Calculated properties

When trigonal ordered Cs1.5Rb0.5CoCl4 (P-3m1, trigonal) is calculated with r²SCAN+U+rVV10, the ΔE to next VB (same spin) is 0.00 eV. When rhombohedral TlFe(SeO4)2 (R-3, rhombohedral) is calculated with r²SCAN+U, the ΔE to next VB (same spin) is 0.00 eV.